Computed values

GeSi2N4 [Cc] by PBE+D3(BJ) => electron band mass 0.49 mₑ
lithium arsenate [#139] by DFT (PBEsol) => electron band mass 0.98 mₑ
ordered Ge<sub>0.125</sub>Si<sub>0.875</sub>C [#156], +1.5% axial strain in the [0001] direction by GLLB-SC => electron band mass 0.37 mₑ
ordered GaTe<sub>0.75</sub>Se<sub>0.25</sub> [#164], P-3m1-ordered, unlike-pair fraction 17% by r2SCAN+D3(BJ) => electron band mass 0.15 mₑ
PbZnTe<sub>2</sub> [#160] by DFT (PBE) => electron band mass 0.39 mₑ
CuC<sub>5</sub>N<sub>3</sub>H<sub>4</sub>S [#4], under 6 GPa by PBE+D3 (remark: doubtful) => electron band mass 2.39 mₑ
c-sodium thioantimonate by AM05 => electron band mass 0.80 mₑ
ordered CsSnCl<sub>1.5</sub>Br<sub>1.5</sub> [#115] by DFT (PBEsol) => electron band mass 0.09 mₑ
ordered Ba<sub>0.5</sub>Sr<sub>0.5</sub>HfO<sub>3</sub> [#225], cell parameters taken from BaSrTi<sub>2</sub>O<sub>6</sub> by DFT (PBEsol) => electron band mass 0.41 mₑ
SrPbTi<sub>2</sub>O<sub>6</sub> [#25], under 16 GPa by optB88-vdW (remark: doubtful) => electron band mass 0.62 mₑ
YSc<sub>3</sub>Ga<sub>3</sub>N<sub>7</sub> [#160], cell parameters taken from YSc<sub>3</sub>In<sub>3</sub>N<sub>7</sub> by DFT (PBEsol) => electron band mass 0.37 mₑ
YIn<sub>2</sub>N<sub>3</sub> [#71] by DFT (PBEsol) => electron band mass 0.09 mₑ
ordered Mg<sub>0.5</sub>Cd<sub>0.5</sub>Sn<sub>0.5</sub>Ge<sub>0.5</sub>O<sub>3</sub> [#146] by DFT (PBE) => electron band mass 0.23 mₑ
ordered Cd<sub>0.5</sub>Zn<sub>0.5</sub>Sc<sub>2</sub>O<sub>4</sub> [#216] by DFT (PBEsol) => electron band mass 0.38 mₑ
ScBi<sub>2</sub>FeO<sub>6</sub> [#146] by LDA+U (remark: not the ground state; doubtful) => electron band mass 3.07 mₑ
MgCdZnO3 [Cm], +0.5% biaxial strain in the (001) plane by r2SCAN meta-GGA => electron band mass 0.23 mₑ